First-principles data

Crystal	Space group	Case	Functional	Remark	Polycrystalline longitudinal sound velocity [km s⁻¹]	Isotropic aggregate V<sub>S</sub> [km s⁻¹]	Debye temperature from elastic constants [K]	measured
Al4 Co2 Ir1 Ni1	No. 25	-	DFT-PBEsol	-	5.831	2.746	401.7	-
Pt<sub>7</sub>Al	#225	-	EAM (force field)	-	4.243	1.791	244.3	-
TaMo<sub>3</sub>	#225	-	PET-OMat-S (machine-learned potential)	-	5.520	2.834	372.7	-
CrCo<sub>3</sub>Te<sub>4</sub>	#215	-	MACE-MPA-0 (machine-learned potential)	-	2.983	1.736	204.4	-
WIr<sub>2</sub>Co	#38	-	DFT (r2SCAN)	-	5.415	3.028	419.4	-
NiPt<sub>3</sub>	#221	lattice fixed to that of NiCd<sub>3</sub>	PET-OMat-S (machine-learned potential)	-	2.352	1.181	149.9	-
Zr<sub>6</sub>AuZn	#200	-	PET-OMat-S (machine-learned potential)	-	4.641	2.546	306.3	-
ZrMo3	Fm-3m	on the lattice of TiMo3	PET-OMat-S (machine-learned potential)	-	6.189	2.837	380.1	-
K<sub>4</sub>IrS<sub>4</sub>	#12	-	DFT-PBEsol	not the ground state	3.322	1.791	196.0	-
rock salt TiC	#225	-	GFN1-xTB (tight binding)	-	9.515	5.254	814.4	longitudinal speed of sound 10.03 km/s (298 K), transverse speed of sound 6.1 km/s (ceramic, 96% dense, pulse-echo ultrasonic), Debye temperature 940 K (from elastic constants)
SrMn<sub>2</sub>F<sub>6</sub>	#162	-	DFT-PBEsol	-	5.006	2.390	324.0	-
ScPdNiGa	#216	-	MACE-MPA-0 (machine-learned potential)	-	4.628	1.856	252.9	-
TaNi<sub>2</sub>	#227	-	SevenNet-l3i5 (machine-learned potential)	-	5.220	2.560	365.2	-
Hf<sub>2</sub>ZrCrN<sub>4</sub>	#47	-	HSE12s	-	6.925	4.181	616.1	-
NbMn4Co	F-43m	-	PET-OMat-S (machine-learned potential)	-	6.138	2.988	435.3	-
Cs<sub>2</sub>AgRhCl<sub>6</sub>	#225	-	PET-OMAD-S (machine-learned potential)	-	3.467	1.726	196.4	-
Co<sub>2</sub>GaGe	#225	lattice fixed to that of Co<sub>2</sub>AlGe	PET-OMat-S (machine-learned potential)	-	5.202	2.380	349.9	-
WCr2PtC	P4/mmm	-	DFT-PBEsol	-	6.013	3.451	497.5	-
ZnNbF<sub>6</sub>	#225	-	PET-MAD-S 1.6 (machine-learned potential)	-	5.962	2.838	378.1	-
Sc<sub>6</sub>HfGeN	#216	-	PET-OMat-S (machine-learned potential)	-	4.674	2.554	311.9	-
Mn<sub>2</sub>Cd<sub>5</sub>Ga	#55	-	DFT-PBEsol	-	3.722	1.907	244.4	-
WPt<sub>7</sub>	#225	-	DFT (r2SCAN)	-	4.314	1.912	258.6	-
HgCu<sub>7</sub>	#225	-	MACE-MPA-0 (machine-learned potential)	-	4.170	2.049	289.6	-
SrCu<sub>3</sub>O<sub>4</sub>	#223	-	SevenNet-l3i5 (machine-learned potential)	-	5.994	2.985	440.3	-
MoAg2	Immm	-	DFT-PBEsol	-	4.506	1.895	252.6	-
SrCu	#221	-	DFT (r2SCAN)	-	3.409	1.905	212.2	-
UCo4In	F-43m	-	PET-OMat-S (machine-learned potential)	-	4.373	2.037	283.2	-
HfZrOsCo	#216	-	MACE-MPA-0 (machine-learned potential)	-	4.636	2.336	303.4	-
Ca<sub>3</sub>ZnO	#221	-	MACE-MPA-0 (machine-learned potential)	-	5.234	3.026	352.6	-
HfIr<sub>3</sub>	#221	-	PET-OMat-S (machine-learned potential)	-	4.883	2.790	369.5	-
In<sub>2</sub>Pd<sub>6</sub>B	#225	-	PET-MAD-S 1.6 (machine-learned potential)	-	4.534	2.209	298.7	-
Cs<sub>2</sub>SnF<sub>6</sub>	#225	-	PET-MAD-S 1.6 (machine-learned potential)	-	3.148	2.071	243.6	-